| Formula | Symmetry | Theory | Energy of formation [eV/atom] |
|---|---|---|---|
| Mg2PdTe2 | I-42d | DFT (r2SCAN) | -0.84 |